First-principles data

Compound	Space group	Functional	Result
Sn$_{2}$Pd$_{9}$Sb	#123	r²SCAN	electric field gradient V$_{zz}$ at Sb 1.96 ×10²¹ V/m²; asymmetry parameter of the electric field gradient at Sb 0.00; magnitude of e²qQ/h at the Sb site 25.8 MHz; highest ν$_{NQR}$(Sb) 7.74 MHz
PbPuCl6	R-3	r²SCAN+rVV10 shifted to the HSE06 gap	refractive index for 589 nm light polarised normal to the c axis 2.06; n (E ∥ c, λ = 589 nm) 2.13
Co$_{2}$Mn	#164	r²SCAN	ε$_{2}$^inter(3 eV) 14; ε$_{2}$^inter(5 eV) 7.6
Rb2TlInBr4	P2/m	r²SCAN+rVV10	atomic volume 38 Å3/atom
PuRbF$_{5}$	#15	r²SCAN	abs(m$_{spin}$) on Pu (SOC) 3.30 μ_B; net spin magnetic moment including spin–orbit interaction 3.85 μB per formula unit
TaZr$_{5}$C$_{6}$	#12	r²SCAN	mean Bader basin volume V$_{Bader}$ of Zr 11.3 Å3; mean Bader basin volume V$_{Bader}$ of Ta 11.5 Å3; mean Bader basin volume V$_{Bader}$ of C 14.0 Å3
FeBa$_{2}$F$_{6}$	#64	r²SCAN+U	C$_{11}$ 99.7 GPa; C$_{12}$ 48.3 GPa; C$_{13}$ 48.3 GPa; C$_{22}$ 76.8 GPa; C$_{23}$ 46.4 GPa; C$_{33}$ 77.0 GPa
PtHoF$_{7}$	#14	r²SCAN	conduction-band effective mass at 13° from the normal to the (001) plane 2.8 mₑ; effective electron mass at 13° to the a direction 8.4 mₑ; electron effective mass along b 10 mₑ